Simulation summary

DFT (PBE) run on monoclinic In₃Al₂As₄Sb (No. 8), substitutional silicon impurity at the aluminum site (next to 4 As), 1-in-6 replacement finished: substitution energy E_sub = 1.7 eV
PET-OMat-S (machine-learned potential) run on Cu2InGaSe4 (I-4), Hg substituting for Ga, 1 in 4 finished: substitution energy E_sub = 1.1 eV